Computed values

According to r²SCAN on r²SCAN+rVV10 geometries, a Hf atom (in C8H20HfN2; bonded to 2 N, and to 2 O of the surface) of the adsorbed product of the step O-H* + O-Hf(NEt2)3* → (O)2Hf(NEt2)2* + HNEt2 (earlier: Hf(NEt2)4 binds at O-H and loses NEt2 as HNEt2) on a-SiO2 with OH coverage of 4.1 nm⁻² (coverage 0.69 per nm²) (remark: one small patch, and a learned potential made the glass; the surface is metastable, as it has a lower form; the product may have lower forms) has a Bader effective charge of hafnium in the ground state of 2.44 e, a Bader charge on core-ionised Hf, counting the hole's positive charge of 2.50 e and a ΔN_Bader of the adsorbate (core-hole state minus ground state, overestimates charge transfer) of 0.30.
At the r²SCAN+rVV10 level, a short-circuited capacitor of tetragonal P4mm KNbO3(001) with TiC(001) electrodes (16 cation planes thick, ending in NbO2 below and KO above, rock-salt TiC strained to fit the film, abrupt single-domain model, at the top electrode) (remark: this method missed its lab check; the electrode is strained by up to 8.1%; sensitive to the k-mesh; carriers spilled into the film in r2SCAN+rVV10, so barriers and fields reflect a pinned band edge, not the interface; includes any change in the interface's bonding) shows a change in electron Schottky barrier height on polarization reversal (P away from minus toward the electrode) of 0.71 eV, a ferroelectric modulation of the electron barrier height after scaling to a thick film (polarisation away from minus towards the electrode) of 1.30 eV and an eff. screening length of 0.152 angstrom.